Calculated properties

| crystal | symmetry | method | theoretical band gap [eV] |
|---|---|---|---|
| Ag2 Ba1 Se4 Ti1 | #9 | HSE | 2.24 |
| Fe1 O7 Ru1 Sr3 | #107 | r²SCAN | 0.00 |